Crystal & Symmetry & System & Functional & Remark & Result \\
\hline
clean Si(100) p(2×2) with asymmetric dimers & - & etch step (*Si)2(*SiCl)SiCl → the surface without it + SiCl2(g) (SiCl2 leaving, with its neighbour's Cl; once the site has reacted with 1 Cl2), 1.18 nm² cell & HSE06-D3(BJ)//r2SCAN+rVV10 & r2SCAN+rVV10 missed its lab check on desorption; for the first to leave a perfect terrace & reaction energy to the separated products 5.75 eV; desorption energy (E$_{des}$) of the gas-phase product 2.81 eV \\
the gas-phase ion-pair formation e⁻ + Si(vinyl)4 → Si(vinyl)3⁺ + C2H3⁻ + e⁻ & - & - & r2SCAN-D4//ωB97X-D3(BJ) & not checked against measurements & thermochemical onset at 0 K 9.39 eV \\
scission of SiF$_{3}$N(CH$_{3}$)$_{2}$* into SiF$_{2}$N(CH$_{3}$)$_{2}$* and F* on the (011) face of IrSi terminated by Si (axes b < a < c) & - & - & optB88-vdW//rev-vdW-DF2 & not checked against measurements & surface reaction energy ΔE, each adsorbate in its own cell -1.55 eV \\
alpha-quartz silica & P3$_{2}$21 & nearest-neighbor Hf$_\text{Si}$–O$_\text{i}$ pair, charge -2 & DFT (r2SCAN) & such values missed their lab check & O 1s binding energy shift relative to defect-free bulk in the initial-state approximation (single atom 2.9 Å from the defect centre) -2.65 eV; initial-state ΔE$_{B}$(O 1s), defective minus perfect crystal, for a single atom 3.1 Å from the defect centre (lower signed value of 2 site types there) -3.07 eV; O 1s BE(defective) − BE(pristine), initial state only, single atom, higher-valued of 2 kinds of site at 3.1 Å from the defect centre -2.17 eV; O 1s binding energy shift relative to defect-free bulk in the initial-state approximation (single atom 3.2 Å from the defect centre) -2.65 eV; O 1s binding energy shift relative to defect-free bulk in the initial-state approximation (single atom 3.8 Å from the defect centre) -1.91 eV; O 1s binding energy shift relative to defect-free bulk in the initial-state approximation (single atom 4.4 Å from the defect centre) -2.85 eV \\
cubic tantalum (Ta) & Im$\bar{3}$m & r2SCAN structure & HSE06 + Boltzmann transport with a constant relaxation time & the same calculation in r2SCAN missed its lab check on Hall coefficients for a constant mean free path & low-field ordinary Hall constant at 295 K (positive if hole-like) 0.778 ×10⁻¹⁰ m³/C \\
wet-etch reaction in which aqueous F⁻ breaks the Si-Si bond of silicon modeled as a Si(OH)$_{3}$-SiH$_{2}$OH cluster & - & 3 further explicit waters, etchant at 1 mol/L, associative path & LC-ωPBE-D3(BJ)/SMD//B3LYP-D4 & this method missed its lab check; a lower path may exist & largest free energy barrier at 25 °C measured from the reactants or any preceding minimum 81.5 kJ mol⁻¹; log10 of the reaction rate per bond in 1/s from the Eyring equation at 25 °C with 1 M etchant -1.5 \\
dissociative attachment process e + HfOI → I + HfO⁻ in the gas phase & - & - & ωB97M-V//ωB97X-D3(BJ) & not checked against measurements; includes a large, rough spin-orbit shift & thermochemical onset at 0 K 2.08 eV \\
Pca2_1 HfO$_{2}$:(Gd,Sc) with 3.12% Gd and 3.12% Sc on the cation sublattice and 1.56% charge-compensating V_O on the O sublattice & - & stress-free, one quasi-random Hf30GdScO63 cell, single domain, axis 1 the long one and 3 along the polarization as counted from fluorite & DFT-LDA & not checked against measurements & d33 piezoelectric coefficient -2.5 pm/V; d31 piezoelectric coefficient -1.1 pm/V; d32 piezoelectric coefficient -1.7 pm/V; d15 piezoelectric coefficient -1.3 pm/V; d24 piezoelectric coefficient 8.0 pm/V; piezoelectric strain coefficient d33,f of a laterally clamped film, along c -3.48 pm/V \\
clean Cu(111) & - & reaction [C5H7O2]* + Ta(NMe2)5 → NMe2* + [C5H7O2]Ta(NMe2)4* (Ta(NMe2)5 = pentakis(dimethylamido)tantalum) at a full inhibitor layer of acetylacetone (enol) (bound by Hacac → C5H7O2* + ½ H2; 2.7 per nm²), 1.48 nm² cell, gas at 10 Pa & transition-state theory on optB88-vdW//r2SCAN+rVV10 & not checked against measurements; from a constrained structure, not a true saddle; with estimated vibrations & log10 of the rate constant from the adsorbed state in s⁻¹ at 250 °C 0.8 \\
cubic indium antimonide (InSb) & F$\bar{4}$3m & zirconium replacing indium at the intrinsic stacking fault on the (111) plane, charge +1, relative to its site in the bulk on the polar fault's lower-energy side & HSE06 on r2SCAN geometries (VASP) & not checked against measurements; uncertain by about 0.005 eV from the potential step across the fault & site energy at 0.5 Å from the fault center toward the cation face (hexagonal stacking) -0.102 eV; relative energy of the site in a hexagonally stacked layer 3.3 Å from the fault centre towards the anion-terminated face -0.070 eV \\
polar orthorhombic (Pca21) Hf0.5Zr0.5O2 with Sc on 6.25% of the cation sites and compensating vacancies on 1.56% of the O sites & - & (111) film at 0% biaxial strain, one quasi-random Hf15Zr15Sc2O63 cell, uniform polarization reversal through the tetragonal structure & HSE06 on r2SCAN+rVV10 geometries & not checked against measurements & switching barrier E$_{b}$ 46.8 meV per formula unit \\
CF$_{2}$ on clean amorphous InGaZnO$_{4}$ & - & coverage 0.86 per nm², intact & r2SCAN+rVV10 & one small patch, and a learned potential made the glass; at best metastable, as a reacted form is lower in r2SCAN+rVV10; a bond of the surface opens & net charge of the adsorbed species by Bader partitioning 0.14 e; vacuum-level change caused by the adsorbate 0.35 eV \\